Calculated properties

## InGaZnO4 in the amorphous state, Zn atom (neighbours O at 1.92 and 2.00 Å; H at 1.62 and 1.67 Å; nearest metal Ga at 3.01 Å; 1.62 Å from the defect) at an O vacancy holding two H (charge +1; as two H on metals; the missing O was bonded to 1 Ga and 2 Zn; nearest metals Zn at 1.7 Å, Zn at 2.6 Å, Ga at 3.5 Å, Zn at 3.5 Å and Zn at 3.5 Å)
r2SCAN results
remark: a learned potential made the glass; the isotropic part lacks core polarization; this form is never the stable one in HSE06
isotropic ⁶⁷Zn hyperfine coupling constant: -83.0 MHz
smallest-magnitude principal component of the zinc-67 hyperfine interaction: -59.0 MHz
⁶⁷Zn hyperfine tensor eigenvalue of second-largest magnitude: -89.0 MHz
principal ⁶⁷Zn hyperfine coupling constant of largest magnitude: -102 MHz

## Ga-Zn-O in the amorphous phase (Ga:Zn at. ratio 1:5), Zn atom (neighbours O at 1.92, 1.98 and 1.99 Å; nearest metal Zn at 2.70 Å; 1.83 Å from the defect) at an O vacancy (charge +1; the missing O was bonded to 1 Ga and 2 Zn; nearest metals Ga at 1.8 Å, Zn at 1.8 Å, Zn at 1.8 Å, Zn at 3.1 Å and Zn at 3.4 Å)
LAK on r2SCAN geometries results
remark: not checked against measurements; a learned potential made the glass; the isotropic part lacks core polarization; this form is never the stable one in HSE06
isotropic ⁶⁷Zn hyperfine coupling constant: 39.1 MHz
smallest-magnitude principal component of the zinc-67 hyperfine interaction: 33.4 MHz
⁶⁷Zn hyperfine tensor eigenvalue of second-largest magnitude: 39.7 MHz
principal ⁶⁷Zn hyperfine coupling constant of largest magnitude: 44.1 MHz

## amorphous multicomponent oxide with In, Ga and Zn cations in a mole ratio of 1:1:2, Zn atom (neighbours O at 1.88, 1.91 and 1.97 Å; nearest metal Ga at 2.88 Å; 2.0 Å from the defect) at an O vacancy (charge +1; the missing O was bonded to 1 Ga and 3 Zn; nearest metals Ga at 1.6 Å, Zn at 2.0 Å, Zn at 2.1 Å, Zn at 2.3 Å and Zn at 3.3 Å)
LAK on r2SCAN geometries results
remark: not checked against measurements; a learned potential made the glass; the isotropic part lacks core polarization; this form is never the stable one in HSE06
isotropic ⁶⁷Zn hyperfine coupling constant: 12.8 MHz
smallest-magnitude principal component of the zinc-67 hyperfine interaction: 4.9 MHz
⁶⁷Zn hyperfine tensor eigenvalue of second-largest magnitude: 10.1 MHz
principal ⁶⁷Zn hyperfine coupling constant of largest magnitude: 23.4 MHz

## In-Zn-O in the amorphous phase (In:Zn at. ratio 1:3), Zn atom (neighbours O at 1.90, 1.95, 2.03 and 2.14 Å; H at 2.02 Å; nearest metal Zn at 2.83 Å; 2.02 Å from the defect) at interstitial H (charge 0; as H on metal; nearest metals Zn at 1.7 Å, Zn at 2.0 Å, Zn at 2.0 Å, Zn at 2.7 Å and Zn at 3.1 Å)
r2SCAN results
remark: a learned potential made the glass; the structure isn't a minimum in HSE06; the isotropic part lacks core polarization; this form is never the stable one in HSE06
isotropic ⁶⁷Zn hyperfine coupling constant: -21.0 MHz
smallest-magnitude principal component of the zinc-67 hyperfine interaction: -18.4 MHz
⁶⁷Zn hyperfine tensor eigenvalue of second-largest magnitude: -19.8 MHz
principal ⁶⁷Zn hyperfine coupling constant of largest magnitude: -24.7 MHz

## amorphous multicomponent oxide with In, Ga and Zn cations in a mole ratio of 5:1:6, Zn atom (neighbours O at 1.95, 1.96, 1.99 and 2.00 Å; nearest metal Zn at 3.04 Å; 2.65 Å from the defect) at interstitial H (charge 0; as H on metal; nearest metals Ga at 1.8 Å, Zn at 2.6 Å, Zn at 2.7 Å, Ga at 2.7 Å and In at 3.1 Å)
r2SCAN results
remark: a learned potential made the glass; the isotropic part lacks core polarization; this form is never the stable one in HSE06
isotropic ⁶⁷Zn hyperfine coupling constant: -7.2 MHz
smallest-magnitude principal component of the zinc-67 hyperfine interaction: -6.9 MHz
⁶⁷Zn hyperfine tensor eigenvalue of second-largest magnitude: -7.2 MHz
principal ⁶⁷Zn hyperfine coupling constant of largest magnitude: -7.5 MHz

## amorphous multicomponent oxide with In, Ga and Zn cations in a mole ratio of 1:1:4, Zn atom (neighbours O at 1.94, 1.96, 1.96 and 2.03 Å; nearest metal Zn at 2.64 Å; 3.41 Å from the defect) at an O vacancy (charge +1; the missing O was bonded to 1 Ga and 2 Zn; nearest metals Ga at 1.7 Å, Zn at 1.9 Å, Zn at 2.8 Å, Ga at 3.3 Å and Zn at 3.4 Å)
r2SCAN results
remark: not checked against measurements; a learned potential made the glass; the isotropic part lacks core polarization; this form is never the stable one in HSE06
isotropic ⁶⁷Zn hyperfine coupling constant: -9.3 MHz
smallest-magnitude principal component of the zinc-67 hyperfine interaction: -9.2 MHz
⁶⁷Zn hyperfine tensor eigenvalue of second-largest magnitude: -9.3 MHz
principal ⁶⁷Zn hyperfine coupling constant of largest magnitude: -9.5 MHz

## amorphous multicomponent oxide with In, Ga and Zn cations in a mole ratio of 4:1:1, Zn atom (neighbours O at 1.91, 2.00, 2.03 and 2.43 Å; H at 1.81 Å; nearest metal Ga at 2.98 Å; 1.81 Å from the defect) at interstitial H (charge 0; as H on metal; nearest metals Zn at 1.8 Å, Zn at 2.3 Å, Zn at 2.3 Å, Ga at 2.3 Å and Ga at 2.5 Å)
HSE06 on r2SCAN geometries results
remark: a learned potential made the glass; the structure isn't a minimum in HSE06; the isotropic part lacks core polarization; this form is never the stable one in HSE06
isotropic ⁶⁷Zn hyperfine coupling constant: 28.6 MHz
smallest-magnitude principal component of the zinc-67 hyperfine interaction: 18.8 MHz
⁶⁷Zn hyperfine tensor eigenvalue of second-largest magnitude: 20.7 MHz
principal ⁶⁷Zn hyperfine coupling constant of largest magnitude: 46.4 MHz

## amorphous multicomponent oxide with In, Ga and Zn cations in a mole ratio of 5:1:3, Zn atom (neighbours O at 1.89, 2.03 and 2.24 Å; nearest metal Zn at 2.93 Å; 1.79 Å from the defect) with the most spin in its sphere at an O vacancy (charge +1; the missing O was bonded to 3 In and 1 Zn; nearest metals Zn at 1.8 Å, In at 2.2 Å, In at 2.3 Å, In at 2.5 Å and In at 3.6 Å)
r2SCAN results
remark: not checked against measurements; a learned potential made the glass; it may ionize in a larger cell; the isotropic part lacks core polarization; this form is never the stable one in HSE06
isotropic ⁶⁷Zn hyperfine coupling constant: 386 MHz
smallest-magnitude principal component of the zinc-67 hyperfine interaction: 377 MHz
⁶⁷Zn hyperfine tensor eigenvalue of second-largest magnitude: 379 MHz
principal ⁶⁷Zn hyperfine coupling constant of largest magnitude: 402 MHz

## amorphous In-Zn oxide (In:Zn = 1:1), Zn atom (neighbours O at 1.93, 1.96 and 1.97 Å; nearest metal In at 3.07 Å; 1.89 Å from the defect) at an O vacancy (charge +1; the missing O was bonded to 2 In and 3 Zn; nearest metals Zn at 1.9 Å, In at 2.2 Å, Zn at 2.4 Å, Zn at 2.6 Å and In at 2.6 Å)
LAK on r2SCAN geometries results
remark: not checked against measurements; a learned potential made the glass; it may ionize in a larger cell; the isotropic part lacks core polarization; this form is never the stable one in HSE06
isotropic ⁶⁷Zn hyperfine coupling constant: 129 MHz
smallest-magnitude principal component of the zinc-67 hyperfine interaction: 118 MHz
⁶⁷Zn hyperfine tensor eigenvalue of second-largest magnitude: 122 MHz
principal ⁶⁷Zn hyperfine coupling constant of largest magnitude: 146 MHz

## In-Zn-O in the amorphous phase (In:Zn at. ratio 2:1), Zn atom (neighbours O at 1.90, 1.94, 1.95 and 2.07 Å; nearest metal In at 2.97 Å; 4.34 Å from the defect) at interstitial H (charge 0; as H on metal; nearest metals Zn at 1.7 Å, In at 2.1 Å, Zn at 3.0 Å, Zn at 3.3 Å and In at 3.4 Å)
LAK on r2SCAN geometries results
remark: a learned potential made the glass; the structure isn't a minimum in HSE06; the isotropic part lacks core polarization; this form is never the stable one in HSE06
isotropic ⁶⁷Zn hyperfine coupling constant: -0.5 MHz
smallest-magnitude principal component of the zinc-67 hyperfine interaction: -2.9 MHz
⁶⁷Zn hyperfine tensor eigenvalue of second-largest magnitude: -4.8 MHz
principal ⁶⁷Zn hyperfine coupling constant of largest magnitude: 6.3 MHz

## Ga-Zn-O in the amorphous phase (Ga:Zn at. ratio 1:1), Zn atom (neighbours O at 1.91, 1.96, 1.99 and 2.17 Å; nearest metal Ga at 2.85 Å; 4.55 Å from the defect) at an O vacancy (charge +1; the missing O was bonded to 2 Ga and 1 Zn; nearest metals Ga at 1.8 Å, Zn at 2.5 Å, Ga at 2.7 Å, Zn at 3.6 Å and Ga at 3.7 Å)
HSE06 on r2SCAN geometries results
remark: not checked against measurements; a learned potential made the glass; the isotropic part lacks core polarization; this form is never the stable one in HSE06
isotropic ⁶⁷Zn hyperfine coupling constant: 10.4 MHz
smallest-magnitude principal component of the zinc-67 hyperfine interaction: 9.9 MHz
⁶⁷Zn hyperfine tensor eigenvalue of second-largest magnitude: 10.0 MHz
principal ⁶⁷Zn hyperfine coupling constant of largest magnitude: 11.2 MHz

## amorphous multicomponent oxide with In, Ga and Zn cations in a mole ratio of 1:3:6, Zn atom (neighbours O at 1.88, 1.91, 1.95 and 2.32 Å; nearest metal Ga at 2.95 Å; 4.86 Å from the defect) at an O vacancy holding one H (charge 0; as H on metal; the missing O was bonded to 1 Ga and 3 Zn; nearest metals Ga at 1.8 Å, Zn at 2.0 Å, Zn at 2.0 Å, Zn at 2.6 Å and In at 3.3 Å)
HSE06 on r2SCAN geometries results
remark: not checked against measurements; a learned potential made the glass; the isotropic part lacks core polarization; this form is never the stable one in HSE06
isotropic ⁶⁷Zn hyperfine coupling constant: 8.0 MHz
smallest-magnitude principal component of the zinc-67 hyperfine interaction: 7.6 MHz
⁶⁷Zn hyperfine tensor eigenvalue of second-largest magnitude: 7.7 MHz
principal ⁶⁷Zn hyperfine coupling constant of largest magnitude: 8.6 MHz